First-principles data

Ba2CeCu2Se5 (C2/m) was studied in HSE06 hybrid DFT, where its theoretical E_g equals 1.09 eV.
Within r2SCAN+U+rVV10, Cl4SW (P-1) is found to have a valence-band hole effective mass at an angle of 19° to the reciprocal axis a* of 2.8 m_e, a hole effective mass at 19° from the c axis of 6.4 m_e and a hole effective mass at 11° from the b axis of 11 m_e.
Within r2SCAN meta-GGA, ThRh2Ga (P63/mmc) is found to have a V_zz at the Th nucleus of -21.8 ×10²¹ V/m², an asymmetry parameter η of the Th EFG tensor of 0.00, a Th quadrupolar coupling magnitude of 1638 MHz, a frequency of the uppermost Th NQR line of 491 MHz, a V_zz at the Rh nucleus of 2.39 ×10²¹ V/m² and an asymmetry parameter η of the Rh EFG tensor of 0.00.
Ba2InCrTe5 (Cmc21) was studied in HSE06 hybrid DFT, where its theoretical E_g equals 0.57 eV.
Within r2SCAN+U, Ca2CrF6 (P42/mnm) is found to have an E_VBM − E_VBM(opposite spin) of 5.00 eV and an absolute difference between majority- and minority-spin CBM energies of 0.78 eV.
Ir3O9Sr2 (I23) was studied in r2SCAN meta-GGA, where its shear modulus μ equals 61.1 GPa, its elastic modulus equals 153 GPa, its Poisson's ratio equals 0.25, its crystal density equals 7.72 g/cm3, its bulk modulus of elasticity equals 102 GPa and its elastic anisotropy index Aᵁ equals 0.88.
FeGdGe2Mn (I-4m2) was studied in HSE06 hybrid DFT, where its theoretical E_g equals 0.00 eV.
CaGa2Te4 (I422) was studied in r2SCAN+rVV10, where its energy offset between the first and second valence bands equals 0.06 eV.